Calculated properties

* ordered CoGe0.5Si0.5 (P21), +1% equibiaxial strain in (001): PBEsol longest Si bond length in the first coordination shell 2.814 angstrom, strain component in the direction normal to (001) -0.845 %
* ordered In0.5Ga0.5P0.75As0.25 (Pmm2), +2% axial strain in the [100] direction: PBEsol unit-cell parameter a 4.100 angstrom, b-axis lattice constant 8.066 angstrom, unit-cell parameter c 5.684 angstrom, crystallographic density D_x 4.743 g/cm^3, average nearest-neighbor distance 2.434 angstrom, shortest Ga nearest-neighbour distance 2.374 angstrom
* Au4MnO4 (I-42m): PBE unit-cell parameter a 8.352 angstrom, unit-cell parameter c 4.219 angstrom, crystallographic density D_x 10.23 g/cm^3, average nearest-neighbor distance 1.982 angstrom, shortest O nearest-neighbour distance 1.669 angstrom, longest O bond length in the first coordination shell 1.669 angstrom
* HfSnSi2O8 (P3): SevenNet-0 (machine-learned potential) lowest optical phonon frequency at Γ (imaginary shown as negative) -35.07 cm^-1